Computed values

| Crystal | Symmetry | System | Functional | Remark | Result |
|---|---|---|---|---|---|
| Al8Ru2W | C2/m, no. 12 | - | PET-MAD-S 1.6 (machine-learned potential) | without LO-TO splitting | highest phonon wavenumber at q = 0 (without LO–TO splitting) 396 1/cm |
| AlCoLiNb | F-43m, no. 216 | uniaxially strained by -2.4% along [110] | mBJ | - | onset of the high-absorption region (α ≥ 10/μm) 1.161 eV; optical reflectance for 589 nm light 69.46 %; index of refraction at 589 nm 5.529; optical extinction coefficient at a wavelength of 589 nm 5.458; index of refraction at 193 nm 1.796; optical extinction coefficient at a wavelength of 193 nm 2.442 |